fayalite (Fe2SiO4): theory against experiment

Longitudinal speed of sound
- calculated, r2SCAN+U: 6.75 km/s
- experiment: 6.64 km/s (fayalite (olivine))